compound, symmetry, case, functional, remark, result
Si(111) surface whose outermost atoms are each bonded to one terminal H, -, "ordered monolayer of the alkyne C20H38 (Si-H* + R-C≡CH → Si-CH=CHR*, R = octadecyl), areal density 3.91 nm⁻², 2-molecule supercell", r²SCAN+rVV10 on rev-vdW-DF2 geometries, not checked against measurements, reaction energy per molecule relative to the uncoated surface and gas-phase molecules (negative = favorable) -3.61 eV
"Si0.5Ge0.5(100)-(2×1), with one H on each dimer atom", -, "reaction Ge-H* + HfCl4 → Ge-Cl* + HfHCl3, 1.22 nm² cell", ωB97M-V//r²SCAN+rVV10, r2SCAN+rVV10 missed its lab check on barriers; one random arrangement of the alloy, energy barrier with respect to the adsorbed state 1.35 eV; saddle-point energy relative to the isolated reactants 0.72 eV
CH₃CO* → CH₃C* + O* step on ruthenium/silicon-terminated CsCl-type RuSi(110), -, -, optB88-vdW//rev-vdW-DF2, the same calculation in rev-vdW-DF2 missed its lab check, barrier height from the adsorbed reactant to the transition state 1.12 eV
gas-phase DI channel e⁻ + SiHF₂I → 2e⁻ + SiHF₂⁺ + I, -, -, PBE0-D3(BJ)//ωB97X-D3(BJ), not checked against measurements, thermochemical threshold Eth(0 K) 11.82 eV
amorphous GeO2, -, "reaction Ge-O + H2O → Ge-OH + H-O of one molecule with one Ge-O bond, at one 1.75 Å bond picked as typical, with the attacked Ge bonded to 4 O, and the leaving O to 2 Ge at an angle of 132° to the bond, in the product", r²SCAN+rVV10, a learned potential made the glass; the attacked bond doesn't fully break, Bader charge on Ge at the site of attack 2.51 e; q_Bader(leaving O) -1.31 e; atoms-in-molecules (AIM) net charge of the molecule's oxygen -1.24 e; AIM charge on the hydrogen atom being transferred 0.69 e
ZrI2, Pmn21, -, rev-vdW-DF2, not checked against measurements, harmonic formation enthalpy at 298 K relative to solid Zr and gaseous I2 at 1 bar -1.173 eV/atom
the gas-phase reaction SeH(NH2) → Se + NH3, -, -, transition-state theory on CCSD(T)//PBE0-D3(BJ), not checked against measurements; the products need a change of spin, log10[k∞(200 °C)/s⁻¹] -4.1; log10[k∞(300 °C)/s⁻¹] -1.0; log10[k∞(400 °C)/s⁻¹] 1.1
single H atom inserted into amorphous WN, -, "in one cell, at the highest saddle of the easiest endless path, with nearby atoms N 1.42, W 1.83, W 2.03 Å away, without zero-point energy", RPBE on rescaled r²SCAN geometries, not checked against measurements; for H in metallic glasses such barriers are mostly above the measured ones; a learned potential made the glass, "energy barrier to permeation per permeating atom measured from gas-phase H₂ 1.05 eV; Ea,diff 1.16 eV"
gas-phase dissociative ionization e⁻ + AsHEt → AsH⁺ + C2H5 + 2 e⁻, -, -, ωB97M-V//ωB97X-D3(BJ), not checked against measurements, thermochemical threshold Eth(0 K) 11.82 eV
4H-SiC, P63mc, "vacancy of C, on the quasi-cubic site of C, net spin 1 μB at charge -1 and 0 μB at charge -2", DD-r²SCAN + one-dimensional multiphonon theory with HSE06 coupling, "one charge is never the lowest (negative U); this level is far from its measurements; depends on where the coupling is taken; such values missed their lab check badly, and real capture can be far faster", "direct multiphonon electron capture cross-section at 300 K, charge state -1 1.3e-18 cm²"
polar orthorhombic (Pca21) Hf₀.₅Zr₀.₅O₂ with Dy on 12.5% of the cation sites and compensating vacancies on 3.12% of the O sites, -, "zero stress, single Hf₁₄Zr₁₄Dy₄O₆₂ SQS, homogeneous polarization switching via Pbcm, O ions crossing the cation planes", HSE06 on r²SCAN+rVV10 geometries, not checked against measurements, ferroelectric switching barrier 190.6 meV per formula unit
amorphous In-Ga-Zn oxide (In:Ga:Zn = 5:1:3), -, "O atom (bonded to 2 In and 2 Zn; to 3 In and 1 Zn without the defect; 2.61 Å from the defect) at an O vacancy (charge +2; the missing O was bonded to 3 In and 1 Zn; nearest metals Zn at 2.1 Å, In at 2.5 Å, In at 2.8 Å, In at 2.9 Å and Zn at 3.2 Å)", DFT-r2SCAN, such values missed their lab check; a learned potential made the glass; includes a lasting rearrangement of the glass, ¹⁷O NMR quadrupolar coupling parameter C_Q 2.38 MHz; asymmetry parameter of the nuclear quadrupole interaction 0.53
Σ3 (331̄)/(1 1 13)[11̄0] asymmetric tilt grain boundary in fcc Al, -, -, DFT-r2SCAN, a lower structure may exist, "min. Al-Al interatomic distance, d_min 2.70 Å"
gaseous SiMe(SH), -, name: methyl(sulfanyl)silicon, binary-encounter-Bethe (BEB) theory on Hartree-Fock orbitals with an ωB97M-V threshold, not checked against measurements, maximum total electron ionization cross section σ_max 10.7 Å²; position of the maximum in the electron ionisation cross-section 61 eV
gaseous PtH, -, name: platinum monohydride, ωB97M-V//ωB97X-D3(BJ), spin-contaminated, weight of Pt-centered 6s orbitals in the vertical-ionization hole orbital 48 %; weight of Pt-centered 5d orbitals in the vertical-ionization hole orbital 43 %; weight of H-centered 1s orbitals in the vertical-ionization hole orbital 8 %; r.m.s. radius of the orbital that loses an electron on vertical ionisation 1.4 Å
"AlN (wurtzite), Be content 16.7% and Ti content 16.7% of cation sites", -, "0 GPa, Al₃₂Be₈Ti₈N₄₈ quasirandom supercell, single configuration", r²SCAN+rVV10, -, average Born effective charge of Al perpendicular to the c axis 2.64 e; average Born effective charge of Al along the c axis 2.82 e; average Born effective charge of Be perpendicular to the c axis 1.86 e; average Born effective charge of Be along the c axis 1.93 e; average Born effective charge of Ti perpendicular to the c axis 3.47 e; average Born effective charge of Ti along the c axis 3.99 e